Calculated properties

Task: estimate the r2SCAN+rVV10 result for C4H9Br2NO2Pb2 (P-1).
Answer: elastic constant C11 25.5 GPa, elastic constant C12 11.8 GPa, elastic constant C13 12.3 GPa, elastic constant C22 28.1 GPa, elastic constant C23 14.0 GPa and elastic constant C33 28.4 GPa

Task: estimate the r2SCAN+U result for Li2MnF5 (C2/c).
Answer: elastic constant C11 74.8 GPa, elastic constant C12 39.9 GPa, elastic constant C13 31.5 GPa, elastic constant C22 117 GPa, elastic constant C23 49.2 GPa and elastic constant C33 99.2 GPa

Q: What does r2SCAN+rVV10 give for Ba2Sb (I4/mmm)?
A: The elastic constant C11 is 47.1 GPa, the elastic constant C12 is 8.7 GPa, the elastic constant C13 is 16.2 GPa, the elastic constant C33 is 69.1 GPa, the elastic constant C44 is 12.7 GPa and the elastic constant C66 is 19.9 GPa.

Task: estimate the r2SCAN+rVV10 result for BaSr2Al2 (Cmc21).
Answer: elastic constant C44 8.7 GPa, elastic constant C55 15.6 GPa and elastic constant C66 5.6 GPa

Q: What does r2SCAN+rVV10 give for ZnGa2TeSe3 (P1)?
A: The elastic constant C11 is 66.1 GPa, the elastic constant C12 is 32.0 GPa, the elastic constant C13 is 34.9 GPa, the elastic constant C22 is 65.0 GPa, the elastic constant C23 is 34.7 GPa and the elastic constant C33 is 68.4 GPa.

Task: estimate the r²SCAN result for Sr6AgIn5 (Cmmm).
Answer: elastic constant C44 26.1 GPa, elastic constant C55 29.4 GPa and elastic constant C66 6.2 GPa

Task: estimate the r²SCAN result for Ti4Mo3Pd (Pmmm).
Answer: elastic constant C11 254 GPa, elastic constant C12 137 GPa, elastic constant C13 143 GPa, elastic constant C22 242 GPa, elastic constant C23 151 GPa and elastic constant C33 260 GPa

Q: What does r²SCAN give for Co2NiGa4 (I4/mmm)?
A: The elastic constant C11 is 211 GPa, the elastic constant C12 is 134 GPa, the elastic constant C13 is 121 GPa, the elastic constant C33 is 209 GPa, the elastic constant C44 is 99.3 GPa and the elastic constant C66 is 103 GPa.

Q: What does r2SCAN+rVV10 give for CaMo2O5(SeO3)2 (P-1)?
A: The elastic constant C45 is -2.9 GPa, the elastic constant C46 is -0.9 GPa and the elastic constant C56 is 12.2 GPa.

Task: estimate the r²SCAN result for Rh3PdGe4 (Pm).
Answer: elastic constant C46 -2.7 GPa

Task: estimate the r²SCAN result for Zn2TeO5 (C2/c).
Answer: elastic constant C44 30.4 GPa, elastic constant C55 71.5 GPa, elastic constant C66 52.1 GPa, elastic constant C15 23.2 GPa, elastic constant C25 22.7 GPa and elastic constant C35 -18.0 GPa

Q: What does r²SCAN give for Ir3B2 (Fdd2)?
A: The elastic constant C44 is 196 GPa, the elastic constant C55 is 40.2 GPa and the elastic constant C66 is 47.6 GPa.